Calculated properties

formula	space group	system	method	remark	result	experiment
trigonal CaCu₂As₂	P-3m1, no. 164	(11-20)-oriented surface, 6.0 Å film	DFT (r2SCAN)	-	average nearest-neighbor distance 2.481 Å; vertical distance between the film's topmost and bottommost nuclei 4.103 Å; shortest interatomic distance 2.357 Å	-
orthorhombic AuCu₁₄Al	Amm2, no. 38	-	DFT (PBEsol)	-	electronic density of states near the Fermi level (within about 0.4 eV) 0.309 states/eV per atom	-
rhombohedral CsIF₆	R-3, no. 148	-	PET-MAD-S 1.6 (machine-learned potential)	-	bulk modulus K 14 GPa	-
tetragonal SrLaTi₂O₆	I-42m, no. 121	neutral Ti monovacancy (V_Ti), 40-atom cell, from the pure elements	PET-MAD-S 1.6 (machine-learned potential)	-	defect formation energy 3.49 eV	-
InGa3AlP5	Cm	-	r2SCAN+D4	doubtful	CBM effective mass 0.38 mₑ	-
rock-salt SnSe	Fm-3m	neutral Sn-on-Se antisite, 32-atom cell, Sn-rich	LAK	-	defect formation energy 1.45 eV	-
hexagonal HfZr₅N₆	P-6m2, no. 187	Sc dopant on a Zr site (Sc_Zr) (site 1 of 3), 1 in 20	HSE12	-	electronic density of states near the Fermi level (within about 0.4 eV) 0.184 states/eV per atom	-
cubic Ba₂P	Fd-3m, no. 227	(110)-oriented surface, 11.6 Å film	r2SCAN+D3(BJ)-ATM+SOC	-	E_vac − E_F 2.18 eV	-
tetragonal ZrRhAl₂	P4/mmm, no. 123	Ga dopant on an Al site (Ga_Al), 1 in 16	DFT (PBEsol)	-	electronic density of states near the Fermi level (within about 0.4 eV) 0.559 states/eV per atom	-
MoTe2	P-6m2	sheet, 4 layers	DFT (PBEsol)	-	theoretical bandgap energy 1.05 eV	MoTe2 (phase not stated): optical gap = 1.1 eV (monolayer, approximate optical transition energy)
Li5HF4	R-3m	Pd substituting for Li (site 2 of 3), 1 in 20	DFT (r2SCAN)	-	a-axis lattice constant 2.836 Å; c 35.73 Å; relative variation of the volume per atom 3.950 %	-
VOF₃	-	sheet	HISS	-	EA 5.48 eV	-
rhombohedral Sc₂S₃	R-3c, no. 167	(10-10)-oriented surface, 7.4 Å film	EV93	-	VBM depth below vacuum 6.13 eV	-
trigonal InSiTe₃	P-31m, no. 162	sheet, 3 layers	PBEsol+D3	-	EA 4.63 eV	-
hexagonal La₃Ag₂NiGa₃	P-62m, no. 189	-	DFT (r2SCAN)	-	mass density 7.400 g/cm³; average nearest-neighbor distance 2.815 Å; a-axis lattice constant 7.416 Å; c 4.242 Å; average nearest-neighbor distance around Ga (CN = 12) 3.102 Å	-
hexagonal V₂CrB₆	P6/mmm, no. 191	(10-10)-oriented surface, 8.9 Å film	DFT (PBEsol)	-	average nearest-neighbor distance 1.878 Å; vertical distance between the film's topmost and bottommost nuclei 7.489 Å; shortest interatomic distance 1.660 Å	-